Task: estimate the DD-PBE0 on HSE06 geometries result for Ge on Si's site next to interstitial Si in diamond cubic Si (space group Fd-3m) (charge -1, spin 1/2, about Cs symmetry, nucleus: Si with 4 Si at 2.33 to 2.35 Å, 3.99 Å from the atom with the most spin, mean of 2 alike) (remark: probably depends on the cell's size; sensitive to the k-mesh).
Answer: net spin on the atom (in its Voronoi cell) 0.009 electrons

Q: What does transition-state theory on r2SCAN+rVV10 give for HfCl4 adsorbed on a full inhibitor layer of (dimethylamino)trimethylsilane (bound by SiMe3(NMe2) → SiC5H14N* + ½ H2; 2.0 per nm²), less one molecule per cell, on bare Mo(110) (1.54 nm² cell, gas at 10 Pa) (remark: not checked against measurements; with estimated vibrations)?
A: The log10 of the equilibrium fractional coverage by the intact molecule, ignoring reactions (250 °C) is 0.0.

Task: estimate the ωB97X-D3(BJ) result for the reactant complex of the gas-phase abstraction MoHCp(CO)3 + H → MoCp(CO)3 + H2 (doublet).
Answer: Mo-H distance (bond that the reaction breaks) 1.70 Å, Mo-H Mayer bond order (bond that the reaction breaks) 0.72, H-H distance (bond that the reaction forms) 3.43 Å and H-H Mayer bond order (bond that the reaction forms) 0.00

Q: What does PBEsol + Kubo-Greenwood give for randomly placed Al atoms on Nb sites in Al3Nb (space group I4/mmm) (D022 structure, 3.1 per 100 lattice sites, or 12% of the Nb sites, atoms at rest, averaged over directions) (remark: not checked against measurements; may be somewhat high, as the method gives the perfect crystal a resistivity too; the host has few or slow carriers, so it may be off severalfold)?
A: The residual resistivity is 281 μΩ cm and the residual resistivity per defect concentration is 90 μΩ cm per % of sites.

Q: What does transition-state theory on r2SCAN+rVV10 give for NH3 adsorbed on a full inhibitor layer of bis(dimethylamino)dimethylsilane (bound by SiMe2(NMe2)2 → SiC6H17N2* + ½ H2; 1.9 per nm²) on bare Ru(0001) (1.57 nm² cell) (remark: this method missed its lab check on layers' densities and losses; the reference surface relaxed to a lower form)?
A: The Arrhenius activation energy of molecular desorption (250 °C) is 0.43 eV, the log10 of the prefactor of molecular desorption in s⁻¹ (250 °C) is 16.3, the log10 of the rate constant of molecular desorption in s⁻¹ (150 °C) is 11.2, the log10 of the rate constant of molecular desorption in s⁻¹ (250 °C) is 12.2 and the log10 of the rate constant of molecular desorption in s⁻¹ (350 °C) is 12.8.

Q: What does HSE06 give for a P dopant on a Si site in zircon-type hafnium(IV) silicate (charge -2, spin 1/2, about C1 symmetry, nucleus: O with 1 P at 1.68 Å and 2 Hf at 2.09 to 2.19 Å, 1.68 Å from the atom with the most spin) (remark: this charge is never the stable one)?
A: The principal ¹⁷O hyperfine value (smallest in size) is -40.9 MHz, the principal ¹⁷O hyperfine value (middle in size) is -42.1 MHz, the principal ¹⁷O hyperfine value (largest in size) is -94.4 MHz and the core-polarization part of the isotropic ¹⁷O hyperfine coupling is 13.2 MHz.

Q: What does B3LYP-D4/C-PCM give for the transition state in the aqueous cleavage of the Si-C bond of Si(CH2SiH3)2F-CH2SiH3 (a cluster model of SiC or SiCO) by HF2⁻ (3 further explicit waters, etchant at 1 mol/L, direct path with no adduct; at this point: Si-F forms, Si-C breaks and H transfer)?
A: The Si-C distance (bond to the leaving group) is 2.075 Å, the magnitude of the imaginary frequency is 970 cm-1, the Si-F distance (forming bond) is 1.776 Å and the angle between the forming bond and the bond to the leaving group is 84 degrees.

Q: What does transition-state theory on r2SCAN+rVV10 give for the reaction O-H* + hexyne → O-(hexyne·H)* (hexyne = 3-hexyne) on amorphous MoO3 with an OH density of 4.1 nm⁻², as a model of native Mo oxide (1.46 nm² cell, gas at 10 Pa) (remark: this method missed its lab check on sticking probabilities; a structure isn't fully relaxed; one patch of a glass that a learned potential made)?
A: The log10 of the reverse rate constant in s⁻¹ (250 °C) is -4.4.

Q: What does transition-state theory on r2SCAN+rVV10 give for the reaction Si-CH3 + H2O → Si-OH + CH4 of one molecule with one Si-CH3 bond in organosilicate glass (SiCOH) with two methyl groups to three Si (modelled as Si27C18O45H54) (at one 1.84 Å bond picked as typical, with the attacked Si bonded to 3 O and 1 C, and the leaving C to 3 H and 1 Si at angles of 109°, 110° and 113° to the bond) (remark: not checked against measurements; the glass is a bond-switching model; no tunnelling or back reaction)?
A: The log10 of the prefactor in s⁻¹ (including the zero-point term, 25 °C) is 13.3, the log10 of the rate constant in s⁻¹ (once the molecule is beside the bond, 400 °C) is -3.8, the log10 of the rate per bond in s⁻¹ (in equilibrium with the gas at 1 bar, 400 °C) is -7.9, the log10 of the prefactor in s⁻¹ (including the zero-point term, 400 °C) is 12.1, the log10 of the rate constant in s⁻¹ (once the molecule is beside the bond, 900 °C) is 2.6 and the log10 of the rate per bond in s⁻¹ (in equilibrium with the gas at 1 bar, 900 °C) is -2.4.

Q: What does PBEsol give for Al at the fcc Rh Σ9 (114)[1-10] symmetric tilt GB (one solute atom per 1.23 nm²) (remark: the same calculation in r2SCAN missed its lab check)?
A: The segregation energy from a substitutional site in bulk Rh (negative if bound) (most stable site) is -0.19 eV.

Q: What does r2SCAN+rVV10//rev-vdW-DF2 give for the Mo2N(001) slab (β phase, Mo/N termination) with Mo(HF)NF2 adsorbed (remark: the same calculation in rev-vdW-DF2 missed its lab check)?
A: The formation energy (against Mo(s), HF(g), NH3(g) and H2(g)) is -3.26 eV.

Q: What does r2SCAN+rVV10 give for AlN (wurtzite, overall cation-site occupancy: Mg 12.5%, Zr 12.5%, adjacent basal planes filled with dopants in turn) (stress-free, Al36Mg6Zr6N48 cell)?
A: The effective coordination number of N is 3.9 and the mean bond length of N is 1.934 Å.